First-principles data

KScBr4 (P21/c) | r²SCAN | density 3.32 g/cm³ | energy above competing phases 54 meV/atom | cohesive energy 3.64 eV/atom
AgCrS2 (R3m) | HSE | computed least direct gap 2.57 eV
Ag2S (Cmcm) | r²SCAN+D4 | density 7.01 g/cm³ | energy above competing phases -46 meV/atom; vs experiment: Ag2S (argentite): density = 7.1 g/cm³ (printed as specific gravity)
PtTeCl (P2_1/c) | r²SCAN+rVV10 | energy of formation -0.48 eV/atom
Pu2RuCd (P4/mmm) | GGA-PBE | density 12.83 g/cm³ | energy above competing phases 21 meV/atom | cohesive energy 3.67 eV/atom | states at Fermi level 2.43 per eV per atom
RhB (P6_3/mmc), non-spin-polarized | r²SCAN | volume 10.5 Å³/atom
NaBaAs (P6_3/mmc) | HSEsol | volume 29.3 Å³/atom
BaU2O7 (I4_1/amd) | r²SCAN | bulk modulus 80 GPa